| crystal | space group | case | method | lowest optical phonon at the zone centre (negative if imaginary) [cm⁻¹] |
|---|---|---|---|---|
| Cd2SSe | P3m1 | - | LDA | 38.93 |
| TiGeO4 | F-43m, no. 216 | at 1.5 GPa | BLYP | -106.7 |